DFT results

According to r2SCAN meta-GGA, a neutral Na vacancy defect in NaSrBO3 (space group P21/c) (48-atom simulation cell) has a net spin moment of the cell of 1 μB and a largest spin moment on one atom of 0.052 μB. According to HSE06 hybrid DFT, a Si dopant on a P site (next to 4 Al) in InGaAl2P4 (space group P2221) (substituted fraction x = 1/16) (remark: doubtful) has a net spin moment of the cell of 1 μB. At the GGA-PBEsol level, a neutral Ir vacancy defect in K2CuIrH6 (space group P-3m1) (60-atom simulation cell) shows a net spin moment of the cell of 1 μB and a largest spin moment on one atom of 0.146 μB. At the OFR2 level, a neutral Mo vacancy defect in Mg3MoO6 (space group R3) (70-atom simulation cell) shows a net spin moment of the cell of 6 μB and a largest spin moment on one atom of 0.702 μB. At the r2SCAN meta-GGA level, Fe substituting for Pt in a sheet of PtS2 (25% Fe) shows a net spin moment of the cell of 2 μB and a largest spin moment on one atom of 2.141 μB. According to r2SCAN meta-GGA, the neutral Ti self-interstitial in Zr2TiGeO8 (space group C222) (48-atom simulation cell) has a net spin moment of the cell of 2 μB and a largest spin moment on one atom of 0.378 μB. According to GGA-PBEsol, a neutral As vacancy defect (next to 4 Al) in GaAl3As2P2 (space group Pm) (32-atom simulation cell) has a net spin moment of the cell of 0.924 μB and a largest spin moment on one atom of 0.041 μB. At the optB86b-vdW level, a Ge dopant on an Al site in Sr3AlO4F (space group I4/mcm) (substituted fraction x = 1/4) (remark: doubtful: the moment doesn't fit the electron count, so bands are partly filled on this k-mesh) shows a net spin moment of the cell of 0.891 μB and a largest spin moment on one atom of 0.172 μB. At the r2SCAN+D3(BJ) level, Au substituting for Mo in MgMoN2 (space group P63/mmc) (1 in 8) (remark: doubtful) shows a net spin moment of the cell of 0.250 μB and a largest spin moment on one atom of 0.055 μB. According to mBEEF, a Ta dopant on a Zn site in wurtzite-stannite Cu2ZnSiS4 (substituted fraction x = 1/4) has a net spin moment of the cell of 1.001 μB and a largest spin moment on one atom of 0.671 μB. At the GGA-PBEsol level, a neutral Hg vacancy defect (site 2 of 2) in Cd4Hg2SSe5 (space group R3) (24-atom simulation cell) (remark: doubtful: the moment doesn't fit the electron count, so bands are partly filled on this k-mesh) shows a net spin moment of the cell of 1.19 μB and a largest spin moment on one atom of 0.159 μB. At the r2SCANh level, a Si dopant on a Bi site (site 2 of 3) in nevskite (BiSe) (5.56% Si-doped) (remark: doubtful: a missing or small moment may come from starting with too little spin, or none) shows a net spin moment of the cell of 0.000 μB and a largest spin moment on one atom of 0.000 μB.